Task: estimate the MACE-MPA-0 (machine-learned potential) result for the neutral O_i defect in Ag2 Ca1 Cu9 in C2/m (relative to the pure elements, supercell of 36 atoms).
Answer: formation enthalpy -0.95 eV

Task: estimate the HISS+SOC result for a (100)-oriented surface of Al1 Ba1 Ge1 Zn2 in I4mm (slab thickness = 8.9 Å) (remark: doubtful: it includes the strain energy of another functional's geometry).
Answer: surface energy per unit area 0.84 J/m^2

Task: estimate the r²SCAN result for the (100) surface of YCu2Zn in Pnma (10.2 Å film).
Answer: WF 4.18 eV

Q: What does HSE06+D3(BJ) give for the neutral V_Se defect (next to 3 Sn) in S4 Se4 Sn3 Ta1 in P2/m (24 atoms per supercell)?
A: The D(E) averaged from about 0.4 eV below to about 0.4 eV above EF is 0.208 states/eV per atom.

Q: What does PBEsol give for Co5 Fe1 in Cmmm?
A: The D(E) averaged from about 0.2 eV below to about 0.2 eV above EF is 0.998 states/eV per atom, the spin polarisation of the electronic states near the Fermi level is -63.81 % and the maximum site-projected spin moment is 2.591 μ_B.

Task: estimate the PBEsol result for Hf4Zr4Ir4Co3Ni in P-43m (remark: not the ground state).
Answer: D(E) averaged from about 0.4 eV below to about 0.4 eV above EF 0.916 states/eV per atom, spin polarisation of the electronic states near the Fermi level -8.91 %, maximum site-projected spin moment 0.915 μ_B and formation energy referenced to the F-43m phases of HfZrIrCo and HfZrIrNi 1.612 meV/atom

Task: estimate the r2SCAN+SOC result for the Ga_Al defect (12-fold site) in Al4 Co1 in I4/mmm (site fraction 1/36).
Answer: D(E) averaged from about 0.4 eV below to about 0.4 eV above EF 0.404 states/eV per atom

Task: estimate the PBEsol result for the neutral Be_i defect in Be1 O6 V2 in C2 (relative to the pure elements, supercell of 36 atoms).
Answer: formation enthalpy -2.68 eV

Q: What does vdW-DF3-opt1 give for Ge1 S1 Se3 Zr1 in Cmc2_1?
A: The conduction-band effective mass is 0.47 mₑ.

In the lab, Ti3N4 (phase not stated) shows an optical gap of 0.93 eV.
Q: What does GW (G₀W₀@r2SCAN) give for Ti3N4 in Pnma?
A: The computed energy band gap is 0.82 eV.

Q: What does WC give for the Sb_Te defect in a sheet of S4 Te1 Zr1 (site fraction 1/6)?
A: The WF is 6.00 eV.

Q: What does AM05 give for the neutral Li_i defect in Ge3 Si13 in Pmm2 (32-atom cell, Ge-rich growth conditions) (remark: doubtful: it includes the strain energy of another functional's geometry)?
A: The formation enthalpy is 0.13 eV.

Q: What does r2SCAN+rVV10 give for a (110)-oriented surface of Al3 Mn4 Ta1 in P4/mmm (slab thickness = 4.2 Å)?
A: The surface energy per unit area is 1.89 J/m^2.

Task: estimate the SevenNet-l3i5 (machine-learned potential) result for a neutral N interstitial in Mn2PtNi9 in Cmmm (24-atom cell, from the pure elements).
Answer: formation enthalpy 0.24 eV

Q: What does r2SCAN+rVV10+SOC give for the Cu_Ti defect in S1 Ti1 in P-6m2 (site fraction 1/18)?
A: The D(E) averaged from about 0.4 eV below to about 0.4 eV above EF is 0.391 states/eV per atom.

Q: What does HSE06 give for V substituting for Y in YB6 in Pm-3m (1 in 8)?
A: The energy of substitution is 2.89 eV.

Task: estimate the MS-PBEl result for a (11-20)-oriented surface of C1 N1 Nb2 in P6_3/mmc (slab thickness = 7.8 Å) (remark: doubtful: it includes the strain energy of another functional's geometry).
Answer: surface energy per unit area 2.36 J/m^2

Q: What does rev-vdW-DF2 give for the Cl_S defect in P1 S2 Zr2 in R-3m (site fraction 1/14) (remark: doubtful: it includes the strain energy of another functional's geometry)?
A: The energy of substitution is -0.41 eV.

Q: What does SCAN give for Cu8 Ge1 Sn1 in P422?
A: The computed energy band gap is 0.00 eV.

Q: What does MACE-MPA-0 (machine-learned potential) give for Hf1 Ni2 Si6 Ti1 Zr2 in Cm?
A: The largest normal-mode wavenumber at the simulation cell's Brillouin-zone center is 401.4 cm-1 and the formation energy referenced to the Amm2 phases of TiZrNiSi3 and HfZrNiSi3 is 15.71 meV/atom.

Task: estimate the PET-OMAD-S (machine-learned potential) result for the S_As defect in rocksalt InAs (site fraction 1/16).
Answer: energy of substitution -1.09 eV

Q: What does HSE06 give for a neutral Se vacancy in CaAl2S2Se2 in Cccm (56-atom cell, from the pure elements)?
A: The formation enthalpy is 3.56 eV.

Task: estimate the PET-MAD-S 1.6+D3(BJ) (machine-learned potential) result for At2 Br5 Cl1 in Cm.
Answer: bulk elastic modulus 12 GPa

Task: estimate the r²SCAN result for Co5 Nb1 in Cmmm.
Answer: net magnetization 1.08 Bohr magnetons per atom

Task: estimate the BEEF-vdW result for a (11-20)-oriented surface of Ga5 N2 P2 Sb1 in R3m (slab thickness = 5.5 Å).
Answer: VBM depth below vacuum 4.81 eV

Task: estimate the AM05 result for the neutral V_Mg defect in Al2 Au4 Mg1 Y1 in R-3m (32 atoms per supercell).
Answer: D(E) averaged from about 0.4 eV below to about 0.4 eV above EF 0.367 states/eV per atom

Task: estimate the vdW-DF3-opt1 result for a (11-20)-oriented surface of C1 Cu1 Nb2 S2 in P3m1 (slab thickness = 10.0 Å) (remark: doubtful: it includes the strain energy of another functional's geometry).
Answer: surface energy per unit area 1.67 J/m^2

Task: estimate the HSE06 result for BaAgGa3 in I4mm.
Answer: D(E) averaged from about 0.2 eV below to about 0.2 eV above EF 0.360 states/eV per atom

Task: estimate the r²SCAN result for an atomically thin sheet of Br2 Cd1 O2 Sn2.
Answer: lattice parameter along the a axis 3.733 Å, cell length b 12.70 Å and z_max − z_min of the atomic positions 3.979 Å

Q: What does r²SCAN give for Si2 V1 Zr2 in P4/mbm?
A: The computed energy band gap is 0.00 eV.

Q: What does PBEsol give for a (100) film of K2CdSiTe4 (about 13 Å thick (on the ordered crystal's own axes))?
A: The VBM depth below vacuum is 5.30 eV.

Q: What does rev-vdW-DF2 give for MnFe6Ga in P-6m2 (remark: doubtful)?
A: The net magnetization is 0.71 Bohr magnetons per atom.